Computed values

Task: estimate the r2SCAN result for Zn2NpO2(PO4)2 [C2/m].
Answer: volume magnetization μ_0M 0.061 T

Task: estimate the r²SCAN+rVV10 result for Cs2Ag2Ni(SCN)6·2H2O [P21/c].
Answer: volume magnetization μ_0M 0.046 T